DFT results

## bare non-crystalline InGaZnO4, surface Zn atom (bonded to 3 O, and to Cl of the adsorbate; 1.7 Å below the adsorbate-free surface's top heavy atom) beside intact adsorbed AlCl3, at a coverage of 0.86/nm²
PBEsol ΔSCF on r²SCAN+rVV10 geometries results
remark: its lab check passed, but had no case like this; one small patch, and a learned potential made the glass; its calibration, in a metal, may not carry over
Zn 2p3/2 core-level binding energy (CLBE, from the surface's pre-adsorption vacuum level, aligned to one measured peak): 1027.52 eV